Calculated properties

reaction Mo((CH3)3CN)2(CH3)Cl* + H* → Mo((CH3)3CN)2Cl* + CH4* on Mo(110) / r2SCAN+rVV10//rev-vdW-DF2 (remark: this method puts whole depositions too far uphill; a ligand is bound by another atom than usual) / ΔE_rxn (species adsorbed separately): 0.73 eV
clean (0001) facet of Ru, reaction Ru(dmbd)(CO)3 → C9H9O3Ru* + H* (by C-H scission; Ru(dmbd)(CO)3 = tricarbonyl(2,3-dimethylbutadiene)ruthenium) at a full inhibitor layer of butanal (bound by butanal → C4H7O* + ½ H2; 3.8 per nm²), 1.57 nm² cell / r2SCAN+rVV10 (remark: not checked against measurements; a product has no bond to the surface, and might desorb; the inhibitors move aside, over an unknown barrier) / reaction energy to the adsorbed products, relative to the separated reactants: 0.48 eV